Computed values

the gas-phase dissociation CF3COMe⁺ → CF3C(O)CH2⁺ (rearranged) + H (parent molecule: 1,1,1-trifluoroacetone) was studied in ωB97M-V//ωB97X-D3(BJ) (remark: not checked against measurements), where its dissociation energy at 0 K equals 3.22 eV.